Computed values

## orthorhombic YCrO3, -0.8% uniaxial strain along [100]
r2SCAN results
remark: not the ground state; doubtful: the result may have an error that comes from the set-up or the analysis
electron effective mass: 1.47 m_e